DFT results

Q: What does r²SCAN give for Tl2BiAsTe4 (P2/m)?
A: The isotropic shear modulus μ (Hill approximation) is 19.82 GPa, the Young's modulus (Voigt–Reuss–Hill average) is 49.68 GPa, the ν (Hill average) is 0.253, the vL (polycrystal) is 2.834 km s⁻¹, the aggregate shear-wave velocity VS is 1.630 km s⁻¹ and the Debye temperature from elastic constants is 167.2 K.

Q: What does WC give for InGaPSb (P3m1)?
A: The heat of formation is -0.15 eV atom⁻¹.

Q: What does AM05 give for zinc-blende GaSb (F-43m)?
A: The volume is 28.8 Å^3/atom.

Q: What does r²SCAN give for Rb2PbBrI3 (Immm)?
A: The heat of formation is -1.49 eV atom⁻¹.

Task: estimate the r²SCAN result for BaPbBO3Br (P3) ((0001)-plane biaxial strain: +1.2%).
Answer: lowest zone-center optical phonon frequency (negative if imaginary) 55.45 cm-1, average ε∞ 3.128, directionally averaged long-wavelength refractive index 1.768 and optical anisotropy Δn (ne − no) -0.035

Task: estimate the PBEsol result for rubidium gold sulfide (RbAuS2) (Pmmm).
Answer: volume 27.6 Å^3/atom

Task: estimate the PBEsol result for Zn2SeS (P-4m2) (4 + 4 superlattice).
Answer: phonon thermal conductivity perpendicular to the c-axis at 300 K 14.46 W/m·K, κL,c(300 K) 10.95 W/m·K and isotropic average of the lattice thermal conductivity tensor at 300 K in the absence of isotopic disorder 13.90 W/m·K

Task: estimate the rVV10 result for NbF4 (I4/mmm) (-1% uniaxial strain along [100]).
Answer: near-Fermi-level density of states (DOS, window half-width ≈ 0.2 eV) 0.668 states/eV per atom, strain energy per atom 1.262 meV atom⁻¹ and axial stress under uniaxial loading (tensile positive) -2.956 GPa

Q: What does SG4 give for the Nb-Co-Al compound NbCo4Al (F-43m) (under uniaxial strain of +1.5% in the [001] direction, other dimensions fixed)?
A: The near-Fermi-level density of states (DOS, window half-width ≈ 0.2 eV) is 1.247 states/eV per atom, the strain energy per atom is 2.590 meV atom⁻¹ and the axial stress under uniaxial loading (tensile positive) is 4.963 GPa.

Task: estimate the PET-OMat-S (machine-learned potential) result for titanium chromium nitride (Ti2CrN) (R-3m).
Answer: lowest zone-center optical phonon frequency (negative if imaginary) 83.46 cm-1

Task: estimate the r2SCAN+D3(BJ)-ATM result for K3ScNb2O8 (P-3m1) (on the lattice of K3LuNb2O8) (remark: without LO-TO splitting).
Answer: highest Γ-point phonon frequency 892 cm-1

Task: estimate the PBEsol result for Cd5OSe4 (I-4m2) (at the lattice parameters of Cd5OS4) (remark: without LO-TO splitting).
Answer: highest Γ-point phonon frequency 446 cm-1

Q: What does PBEsol give for cesium silver iodide (Cs5AgI4) (I4/mmm)?
A: The lowest zone-center optical phonon frequency (negative if imaginary) is 11.37 cm-1 and the directionally averaged long-wavelength refractive index is 1.796.

Q: What does LDA give for PbSi3CGe3 (Pmm2) (remark: without LO-TO splitting)?
A: The highest Γ-point phonon frequency is 755 cm-1.

Q: What does PBEsol give for NaNdSe2 (R-3m)?
A: The heat of formation is -1.63 eV atom⁻¹.

Q: What does LDA give for ordered Sn0.25Ge0.75Se (Pm)?
A: The directional harmonic mean hole mass ⟨1/mh*⟩⁻¹ is 0.394 m_0, the isotropic shear modulus μ (Hill approximation) is 24.62 GPa, the Young's modulus (Voigt–Reuss–Hill average) is 61.34 GPa and the ν (Hill average) is 0.246.

Q: What does r2SCAN+D3(BJ) give for Hf3V3C5N (P4/mmm) (remark: doubtful)?
A: The total magnetic moment per atom is 0.18 μB per atom.

Task: estimate the PET-OMAD-S (machine-learned potential) result for TiRuCN (R-3m) (remark: without LO-TO splitting).
Answer: highest Γ-point phonon frequency 655 cm-1

Task: estimate the PBEsol result for the Ca-Ni-Al compound CaNi3Al2 (P6/mmm) (external pressure of 4 GPa).
Answer: calculated bandgap energy 0.00 eV

Q: What does PBEsol give for the Ba-Y compound BaY (P-6m2)?
A: The heat of formation is 0.26 eV atom⁻¹.

Task: estimate the DD-PBE0 result for InGa3As4 (I-42m) (at 3 GPa).
Answer: calculated bandgap energy 0.86 eV
Experiment gives In0.25Ga0.75As (alloy, F-43m) a band gap of 1.18 eV (film, strained on GaAs, optical measurement).

Task: estimate the PBEsol result for Pd3Ag3Sn2 (P-6m2).
Answer: near-Fermi-level density of states (DOS, window half-width ≈ 0.2 eV) 0.431 states/eV per atom, isotropic shear modulus μ (Hill approximation) 36.05 GPa, Young's modulus (Voigt–Reuss–Hill average) 99.49 GPa, elastic stiffness c11 179.6 GPa, elastic stiffness c12 113.8 GPa and elastic stiffness c13 110.8 GPa

Task: estimate the PBEsol result for HfAs2O6F2 (P-3m1).
Answer: electron effective mass m* 0.53 m_0

Q: What does r²SCAN give for strontium zinc phosphide (Sr3Zn2P4) (C2/m)?
A: The mean Sr-site bond distance (CN = 12) is 3.296 Å.